Computed values

PBEsol gives Pb3Zn2S5 [C2/m] an electron effective mass of 0.18 m0.
PBEsol gives Sr4AsBiO [I4mm] a V/N of 29.0 Å³/atom.
In the lab, Mg2SiO4 (forsterite, Pnma) shows a band gap of 8.4 eV (single crystal). r2SCAN+rVV10 gives Mg2SiO4 [I-42d] a theoretical energy band gap of 5.20 eV.
PBEsol gives CaYCuSe3 [Cmcm] (remark: doubtful) an average ε∞ of 8.454 and an isotropically averaged refractive index n(λ → ∞) of 2.908.